| Formula | Symmetry | System | Method | Remark | Result |
|---|---|---|---|---|---|
| bare Ru(0001) surface | - | C atom (in C4H12N2Ti; bonded to 3 H and N; one of 4 alike) of the adsorbed product of the step Ti(NMe2)3* → Ti(NMe2)2* + NMe2* (earlier: Ti(NMe2)4 dissociates at its bond to NMe2), surface coverage 0.99 nm⁻² | r²SCAN ΔSCF on r²SCAN+rVV10 geometries | not checked against measurements; the product may have lower forms | C 1s BE shift vs. C bonded to 3 H and N in Ti(NMe2)4(g) (adsorbate-free surface WF added) -0.43 eV; initial-state part of the C 1s shift (relative to C bonded to 3 H and N in gaseous Ti(NMe2)4, after adding the adsorbate-free surface's work function) 1.84 eV; final-state (screening) part of the C 1s shift (relative to C bonded to 3 H and N in gaseous Ti(NMe2)4, after adding the adsorbate-free surface's work function) -2.27 eV |
| strontium-doped TiO2 anatase (1 Sr in place of titanium and 1 vacant oxygen site in 16 formula units) | - | most stable arrangement identified, cell fully relaxed at 0 GPa | HSE06 on r²SCAN+rVV10 geometries | the same calculation in r2SCAN+rVV10 missed its lab check; the rutile cell is partly reconstructed; the rutile cell can't hold a distortion that may lower it; these methods wrongly put other TiO2 phases below rutile | total energy with respect to the rutile phase -118.0 meV per formula unit |
| gas-phase reaction SiMe3(NHiPr) → SiMe3 + NHiPr | - | - | a collision-limit estimate on ωB97M-V//PBE0-D3(BJ) | not checked against measurements | log10(k∞,max/s⁻¹) at 200 °C -28.4; log10(k∞,max/s⁻¹) at 300 °C -20.0; log10(k∞,max/s⁻¹) at 400 °C -14.1 |
| α-aluminium trifluoride | R-3c | N substituting for F, Δμ_i = 0 for all elements, relative to the elemental phases | rev-vdW-DF2 with HSE06 band edges | not checked against measurements | E_form (E_F at midgap) 7.73 eV; thermodynamically stable charge state at E_F = E_VBM + E_g/2 0.00 e |
| CNH2(ads) → CNH(ads) + H(ads) on HfSi(210) (Si termination, b < c < a setting) | - | - | harmonic transition-state theory on r²SCAN+rVV10//rev-vdW-DF2 | the same calculation in rev-vdW-DF2 missed its lab check on barriers | log10 of the forward rate coefficient in s⁻¹ at 200 °C 2.2; log10 of the forward rate coefficient in s⁻¹ at 300 °C 4.2; log10 of the forward rate coefficient in s⁻¹ at 400 °C 5.6; 300 °C reverse rate constant per site at unit coverages, log10(k/s⁻¹) 4.9 |
| amorphous hydrogenated silicon with 10 at.% hydrogen content (simulated as H12Si108) | - | one triplet O2 molecule, min.-energy site, 1 cell, d(center–nearest atom) = 2.51 Å in pristine glass, min. contact d(O···H) = 2.53 Å | PBE0-D3(BJ) on r²SCAN+rVV10 geometries | not checked against measurements; a learned potential made the glass; the search can miss sites where the gas takes an electron or reacts; for the intact gas, which may also react with the glass; another electronic state may be lower | incorporation energy relative to the isolated gas species (negative if bound) -0.15 eV |
| gas-phase proton-transfer reaction MoCl5 + CH3OH → Mo(CH3O)Cl4 + HCl | - | - | PBE0-D3(BJ)//ωB97X-D3(BJ) | the same calculation in ωB97M-V missed its lab check on activation energies | enthalpic barrier at 298 K from infinitely separated reactants along the doublet reaction path -4.2 kJ mol⁻¹ |
| the product complex of the gas-phase protolysis Ni(acac)2 + HCl → Ni(acac)Cl + Hacac | - | triplet; Hacac: acetylacetone (enol), acac: acetylacetonate | PBE0-D3(BJ)//ωB97X-D3(BJ) | not checked against measurements; a ground state's spin is unsure | enthalpy minus the summed enthalpies of the isolated reactants, all at 298 K -64.2 kJ mol⁻¹ |
| single gas-phase pair of neutral O and Tc atoms | - | state: lowest found, energy reference: free atoms | scalar-relativistic r²SCAN | not checked against measurements | interaction energy ΔE_int at 0.15 Å 11253.1 eV; interaction energy ΔE_int at 0.2 Å 6600.6 eV; interaction energy ΔE_int at 0.25 Å 4135.9 eV; interaction energy ΔE_int at 0.3 Å 2697.7 eV; interaction energy ΔE_int at 0.35 Å 1830.5 eV; interaction energy ΔE_int at 0.4 Å 1289.7 eV |
| phosphorus-doped oxide (PSG) with 1 P per 8 Si (Si32P4O74 cell) | - | reaction Si-O + H2 → Si-H + H-O of one molecule with one Si-O bond, for one representative 1.62 Å Si–O bond, attacked Si coordinated by 4 O, leaving O by 2 Si, Si–O–Si angle 148° | r²SCAN+rVV10 | this method missed its lab check on reaction energies; the glass is a bond-switching model | free energy change of the reaction at 25 °C with every gaseous species at 1 bar 2.01 eV; free energy change of the reaction at 400 °C with every gaseous species at 1 bar 2.48 eV; free energy change of the reaction at 900 °C with every gaseous species at 1 bar 3.11 eV |
| HfO2(-111) (monoclinic, fluorinated, 18.3 F/nm²) | - | one impact of a neutral 15 eV Ar atom, 0° off-normal, 0 K slab, initial line of flight 1.14 Å from F (1.0 Å above z = 0) and 1.30 Å from Hf (0.5 Å below), depth z positive into the slab from the outermost host atom | r²SCAN molecular dynamics | the total energy wasn't well conserved; one trajectory, not a mean | net potential-energy increase ΔE_p after 1.3 fs -0.02 eV; net potential-energy increase ΔE_p after 8.9 fs 0.09 eV; net potential-energy increase ΔE_p after 16.7 fs 1.13 eV; net potential-energy increase ΔE_p after 25.1 fs 3.84 eV; net potential-energy increase ΔE_p after 35.6 fs 5.63 eV; net potential-energy increase ΔE_p after 52.1 fs 7.49 eV |
| InGaZnO4 | P2/m | Rh on Ga's site, with its cations ordered, net spin 0 μB at charge +2 and 1 μB at charge +1 | HISS | - | configuration coordinate displacement ΔQ for the +2/+1 transition 2.62 amu^½ Å; maximum ionic displacement between the +2 and +1 charge states 0.17 Å |
| CoSi2(111) without adsorbates, its outer trilayer consisting of one Co plane between two Si planes | - | O atom (bonded to H and C, and to Si of the surface) of intact adsorbed CF3COOH, surface coverage 0.91 nm⁻² | r²SCAN+rVV10 | at best metastable, as a reacted form is lower | O-H bond distance 0.97 Å; O-C bond distance 1.54 Å; oxygen–silicon bond distance to the surface 1.91 Å; height above the topmost non-hydrogen atom of the adsorbate-free surface 1.4 Å |
| aqueous cleavage of the Si-O bond of SiF2-O in the ring SiF2O(SiH2O)4 (a cluster model of SiO2) by F⁻ | - | 3 extra explicit H2O, [etchant] = 1 M, associative pathway | PBE0-D3(BJ)/SMD//B3LYP-D4 | this method missed its lab check; in ωB97M-V/SMD it lies below a neighboring minimum, so is no barrier from that side | activation free energy from the separated reactants to the first transition state (Si–F bond formation) at 25 °C 32.8 kJ mol⁻¹; Gibbs free energy of the fourth transition state (Si-O bond cleavage) relative to the separated reactants at 25 °C 27.3 kJ mol⁻¹ |
| GaN (wurtzite), Ti content 18.8% of cation sites, compensating cation vacancies 6.25% of cation sites | - | cell and ions relaxed to zero stress, one Ga36Ti9N48 SQS cell, single ferroelectric domain | r²SCAN | not checked against measurements | elastic stiffness coefficient c11 (Voigt notation) 293 GPa; elastic stiffness coefficient c12 (Voigt notation) 125 GPa; elastic stiffness coefficient c13 (Voigt notation) 97 GPa; elastic stiffness coefficient c33 (Voigt notation) 296 GPa; elastic stiffness coefficient c44 (Voigt notation) 80 GPa |
| acetone adsorbed on bare α-MoO3(010) | - | coverage 0.77 per nm², intact | rev-vdW-DF2//r²SCAN+rVV10 | - | adsorption energy, defined as E(adsorbate/surface) − E(surface) − E(free adsorbate) -0.41 eV |